First-principles data

| crystal | symmetry | case | functional | EA [eV] |
|---|---|---|---|---|
| LuO6ScY2 | P21/c | (010)-oriented surface, 10.9 Å thick film | HISS | 1.59 |